{"formula": "PdPt5S12", "sg": "C2/m", "xc": "r2SCAN+D3(BJ)", "volume [Å³ per atom]": 19}